DFT results

GeO2 (Ama2) | PBEsol+D3(BJ) | CBM effective mass: 0.49 m0
Na2ScTiO4 (P2/m), +2.4% isotropic strain within the (001) plane | PBEsol+SOC | DOS within ~0.2 eV of EF: 0.377 states/eV per atom | largest atomic spin magnetic moment: 0.778 Bohr magnetons | maximum absolute m_orb over all atomic sites: 0.031 Bohr magnetons
GdPd2Si2 (I4/mmm), under uniaxial strain of -4.5% in the [001] direction | DFT-PBEsol | DOS within ~0.2 eV of EF: 0.472 states/eV per atom | spin polarisation of the electronic states near the Fermi level: -12.50 % | largest atomic spin magnetic moment: 7.010 Bohr magnetons | E_strained − E_unstrained: 13.10 meV per atom | σ_uniaxial (tensile > 0): -5.433 GPa
Hf2AuAl (I4/mmm) | DFT-PBEsol | ΔHf: -0.4 eV/atom